First-principles data

The etch step (*O)SiF3 + PF3(g) → *OPF2 + SiF4(g) (PF3 breaking the last Si-O back bond; once the site has reacted with 2 HF) on noncrystalline SiO₂ surface with 4.1 OH per 100 Å² (initial coordination shell of the reacting Si: 3 F at 1.56, 1.57 and 1.57 Å plus 1 O at 1.60 Å, scissile bond 1.60 Å, supercell area 1.45 nm²) was studied in r²SCAN+rVV10 (remark: one patch of a glass that a learned potential made; one site of one small amorphous model; the surface is metastable, as it has a lower form), where its product O-P bond length (new bond) equals 1.61 angstrom.
CH₃NH* dissociation to CH₂NH* + H* at the (101̄1) surface of ruthenium was studied in rev-vdW-DF2 (remark: not checked against measurements), where its surface reaction energy ΔE, each adsorbate in its own cell equals -0.53 eV.
Within transition-state theory on HSE06-D3(BJ)//r²SCAN+rVV10, tetrakis(dimethylamido)hafnium adsorbed on a full inhibitor layer of 3-hexyne (bound by hexyne + H* → C6H11*; 2.7 per nm²), less one molecule per cell, on non-crystalline TiO₂ with 4.1 surface OH groups per square nanometer (A = 1.46 nm², P = 10 Pa) (remark: not checked against measurements; it binds more strongly between the inhibitors; one patch of a glass that a learned potential made; rates may be too high at low temperature; with estimated vibrations) is found to have a log₁₀ of the equilibrium fractional surface coverage of the undissociated molecule at 250 °C, reactions excluded of -7.1.
An O atom (bonded to 3 In and 1 Zn; 3.54 Å from the defect) at an O vacancy holding one H (charge -1; as H on metal; the missing O was bonded to 2 In and 1 Ga; nearest metals Ga at 1.7 Å, In at 1.8 Å, In at 2.2 Å, Ga at 3.3 Å and Zn at 3.5 Å) in a-InGaZnO₄ cooled at a rate of 3 × 10¹² K/s was studied in r2SCAN meta-GGA (remark: not checked against measurements; a learned potential made the glass; it may ionize in a larger cell; metals trap two of the electrons, and in HSE06 such forms are almost never as stable as charge +1; without the cell's charged background, about 0.2 eV higher per unit of positive charge; with the core hole its sign may differ), where its initial-state O 1s binding energy relative to the average for oxygen in the defect-free film equals -0.09 eV and its initial-state ΔBE(O 1s) vs. the same atom without the defect equals -0.24 eV.